First-principles data

Q: What does r²SCAN give for NaCrP2S6 [P21/c]?
A: The E_above_hull is 12 meV/atom, the atomization energy per atom is 3.63 eV/atom and the mass per unit volume is 2.38 g/cm³.

Q: What does r2SCAN+SOC give for Ca3C3Se [P3m1]?
A: The VB spin splitting is 0.00 meV and the conduction-band spin splitting is 0.00 meV.

Task: estimate the HSE06 result for C2H14N2Nd2O16S4 [P21/c] (remark: 4f levels left out).
Answer: theoretical VBM–CBM gap 6.40 eV

Q: What does r²SCAN give for the calcium palladium nitride CaPdN [P42/mmc]?
A: The avg. Bader vol. (Ca) is 13.0 Å3, the avg. Bader vol. (Pd) is 23.2 Å3 and the avg. Bader vol. (N) is 13.7 Å3.

Task: estimate the r²SCAN result for intermetallic Zr5TiIn3 [P63/mcm].
Answer: avg. Bader vol. (Zr) 18.9 Å3, avg. Bader vol. (Ti) 17.5 Å3 and avg. Bader vol. (In) 28.5 Å3

Task: estimate the r²SCAN result for the barium gallium tin germanide Ba3Ga2SnGe [Imm2].
Answer: Fermi-level density of states g(EF) in the presence of SOC 0.32 per eV per atom

Q: What does r2SCAN+U give for Na2CaUO4 [P2/m]?
A: The avg. Bader vol. (Na) is 8.7 Å3, the avg. Bader vol. (Ca) is 11.8 Å3, the avg. Bader vol. (U) is 17.3 Å3 and the avg. Bader vol. (O) is 17.0 Å3.

Task: estimate the r2SCAN+rVV10 result for Ba2ScInS5 [Cmc21].
Answer: Bader partial charge averaged over Ba sites 1.48 e, Bader partial charge averaged over Sc sites 1.88 e, Bader partial charge averaged over In sites 1.30 e and Bader partial charge averaged over S sites -1.23 e

Q: What does r²SCAN give for YScPdGa [Amm2]?
A: The zz component of the Y electric-field-gradient tensor in its principal axis system is 3.51 ×10²¹ V/m², the quadrupole asymmetry parameter for yttrium is 0.16, the zz component of the Sc electric-field-gradient tensor in its principal axis system is -1.50 ×10²¹ V/m², the quadrupole asymmetry parameter for scandium is 0.16, the Sc quadrupolar coupling magnitude is 7.96 MHz and the highest pure quadrupole resonance frequency of scandium is 1.70 MHz.

Q: What does r2SCAN+rVV10 give for the rubidium sodium manganese sulfide RbNaMnS3 [P-1]?
A: The nearest-neighbour bond length d(Mn–S) is 2.22 Å, the nearest-neighbour bond length d(Na–S) is 2.76 Å and the nearest-neighbour bond length d(Rb–S) is 3.23 Å.

Q: What does r2SCAN+rVV10 give for Ga2SnBi [P21/m]?
A: The V/N is 24.9 A^3/atom.

Q: What does r2SCAN+rVV10 give for La5GeBi2 [Pbam]?
A: The resistivity × MFP, worst axis is 62.5 ×10⁻¹⁶ Ω m².

Task: estimate the r²SCAN result for Ca5YAg6 [Cmmm].
Answer: shear modulus of elasticity 18.9 GPa, Young's modulus 49.7 GPa, Poisson ratio (ν) 0.31, mass per unit volume 5.24 g/cm³, hydrostatic bulk modulus 44.1 GPa and universal anisotropy index A^U 0.07

Q: What does r²SCAN give for Ni2In-type barium fluoride?
A: The in-plane (ab) electron effective mass is 0.66 m_e and the electron mass parallel to the c-axis is 0.55 m_e.

Task: estimate the r²SCAN result for La2NiPd3Ga4 [P-4m2].
Answer: real part of the relative permittivity at 633 nm -8.6 and imaginary part of the dielectric function at 633 nm 14

Task: estimate the r2SCAN+rVV10 result for the sodium zinc aluminum selenide NaZn2AlSe4 [I-42m].
Answer: avg. Bader vol. (Na) 9.6 Å3, avg. Bader vol. (Zn) 15.2 Å3, avg. Bader vol. (Al) 6.1 Å3 and avg. Bader vol. (Se) 36.8 Å3